DFT results

Task: estimate the PBEsol against the same mixture relaxed again result for Ni2Si3 (P63/mmc) (compare: mixture).
Answer: PBEsol energy relative to the mixture of competing phases 17 meV per atom

Q: What does PBEsol against the same mixture relaxed again give for Al4 Co1 La1 (Pmma) (compare: mixture)?
A: The PBEsol energy relative to the mixture of competing phases is -23 meV per atom.

Task: estimate the PBEsol against the same mixture relaxed again result for Al1 Au2 Sc1 (Fm-3m) (compare: mixture).
Answer: PBEsol energy relative to the mixture of competing phases 1 meV per atom

Q: What does PBEsol against the same mixture relaxed again give for MgPtSi (Pnma) (compare: mixture)?
A: The PBEsol energy relative to the mixture of competing phases is -20 meV per atom.

Task: estimate the PBEsol against the same mixture relaxed again result for Au1 N4 Ti5 (R-3m) (compare: mixture).
Answer: PBEsol energy relative to the mixture of competing phases 30 meV per atom

Q: What does PBEsol against the same mixture relaxed again give for hafnium tritelluride (P21/m) (compare: mixture)?
A: The PBEsol energy relative to the mixture of competing phases is -12 meV per atom.

Q: What does PBEsol against the same mixture relaxed again give for N1 P3 V5 (P63/mcm) (compare: mixture)?
A: The PBEsol energy relative to the mixture of competing phases is 47 meV per atom.

Task: estimate the PBEsol against the same mixture relaxed again result for Mg1 Rh1 Ti1 (P4/nmm) (compare: mixture).
Answer: PBEsol energy relative to the mixture of competing phases -10 meV per atom

Task: estimate the PBEsol against the same mixture relaxed again result for Hf5 Ni1 Sn3 (P63/mcm) (compare: mixture).
Answer: PBEsol energy relative to the mixture of competing phases 23 meV per atom

Task: estimate the PBEsol against the same mixture relaxed again result for hafnium germanate (I41/a) (compare: mixture).
Answer: PBEsol energy relative to the mixture of competing phases -11 meV per atom

Q: What does PBEsol against the same mixture relaxed again give for BaAu5 (P6/mmm) (compare: mixture)?
A: The PBEsol energy relative to the mixture of competing phases is -56 meV per atom.

Task: estimate the PBEsol against the same mixture relaxed again result for N1 Sc2 Zn1 (Cmcm) (compare: mixture).
Answer: PBEsol energy relative to the mixture of competing phases 20 meV per atom